{"compound": "CoHfRuSc", "space_group": "#216", "method": "r²SCAN", "ΔEf [eV atom⁻¹]": -0.57}